DFT results

| Formula | Symmetry | Theory | Result |
|---|---|---|---|
| BaSiO3 | P212121 | DFT-r2SCAN | density-of-states mass of conduction electrons 0.44 m_e; Nc at 300 K 7.4e+18 per cm³; CB1–CB2 separation 1.00 eV; hole mass 6.1 m_e; effective hole mass for density of states calculations 10 m_e; valence-band effective DOS at 300 K 8.3e+20 per cm³ |
| BaCaAgF7 | P21/c | DFT-r2SCAN | density-of-states mass of conduction electrons 15 m_e; Nc at 300 K 1.5e+21 per cm³; energy offset of the next same-spin conduction band 0.00 eV; effective hole mass for density of states calculations 27 m_e; valence-band effective DOS at 300 K 3.5e+21 per cm³; VB1–VB2 splitting in the spin channel of the VBM 0.00 eV |
| Sr2SnTe4 | Ama2 | r²SCAN+rVV10 | density-of-states mass of conduction electrons 0.32 m_e; Nc at 300 K 4.6e+18 per cm³; CB1–CB2 separation 0.71 eV; hole mass 1.1 m_e; effective hole mass for density of states calculations 2.7 m_e; valence-band effective DOS at 300 K 1.1e+20 per cm³ |
| WP4O12 | C2/c | r²SCAN+U | density-of-states mass of conduction electrons 19 m_e; Nc at 300 K 2.1e+21 per cm³; energy offset of the next same-spin conduction band 0.97 eV; effective hole mass for density of states calculations 20 m_e; valence-band effective DOS at 300 K 2.2e+21 per cm³; VB1–VB2 splitting in the spin channel of the VBM 0.16 eV |